First-principles data

Crystal & Space group & Functional & Result \\
\hline
orthorhombic Rh$_3$Zn$_2$Si & Cmmm & r2SCAN & shortest Rh–Si distance 2.48 angstrom; shortest Rh–Zn distance 2.53 angstrom \\
monoclinic Cs$_5$TlCl$_6$ & C2/m & r2SCAN+rVV10 shifted to the HSE06 gap & long-wavelength index of refraction 1.65; optical permittivity ε$_{opt}$ 2.74; n at 589 nm 1.68; double refraction at long wavelengths 0.001; 589 nm birefringence 0.001; Abbe number (ν$_d$) 36 \\
rhombohedral BaMnMo$_2$O$_8$ & R$\bar{3}$ & r2SCAN+U & theoretical direct band gap 2.99 eV \\
Ca2Ir3ZnGa4 & P-4m2 & r2SCAN & total DOS at the Fermi energy calculated with SOC 0.48 per eV per atom \\